MgCd2Se3 (P1), Cl substituting for Se (site 1 of 6), 1 in 12; HSE06 (remark: doubtful: it includes the strain energy of another functional's geometry); substitution energy: 0.96 eV